| Compound | Symmetry | Case | Method | Remark | Mean electron effective mass [m_e] | lab value |
|---|---|---|---|---|---|---|
| HfZrO4 | Cmmm, #65 | - | r2SCAN meta-GGA | doubtful | 0.88 | - |
| Bi2Se3 | Pccn, #56 | - | r2SCAN meta-GGA | doubtful | 0.27 | Bi2Se3 (R-3m): electron mass = 0.16 m_e (density-of-states, from transport, extrapolated to band edge) |
| Tl2PdF3I | Amm2, #38 | - | r2SCAN meta-GGA | doubtful | 0.84 | - |
| zinc-blende BeS | F-43m | -0.75% biaxial strain in the (111) plane | r2SCAN meta-GGA | - | 0.36 | - |
| Ba2CaSb2 | P-3m1, #164 | - | r2SCAN meta-GGA | - | 0.40 | - |
| Sn4TeS7 | P3m1 | +1.5% biaxial strain in the (0001) plane | HSE06+D3(BJ) | - | 0.44 | - |
| Mg5BeNiO8 | Immm | - | r2SCAN meta-GGA | - | 0.96 | - |
| NaLi2Rh3Se6 | R-3 | - | TPSS | - | 0.29 | - |